Computed values

Formula & Symmetry & Method & Static relative permittivity ε$_{s}$ entering the polaron model & Average LO phonon energy [meV] \\
\hline
MgTeO$_{4}$ & #13 & r2SCAN & 9.7 & 75 \\